Simulation summary

formula	system	theory	remark	factor by which the forward reaction is faster with hydrogen than with deuterium at 125 °C	factor by which the forward reaction is faster with hydrogen than with deuterium at 400 °C	kinetic isotope effect on the reverse rate constant, kH/kD, at 125 °C	kinetic isotope effect on the reverse rate constant, kH/kD, at 400 °C
a Si dangling bond (backed by two Si and one O) near the interface of HfSiO4 on Si(001)	0.6 Å into the Si from interface 2, the lower (001) face of Si against HfSiO4, total charge 0, reaction: Si-H → H in one of that atom's back bonds	r2SCAN + harmonic transition-state theory	one path at one site in one model; only H's modes are counted, with one too many at the saddle; no tunnelling; the same calculation in HSE06 missed its lab check	1.3	1.1	1.1	1.0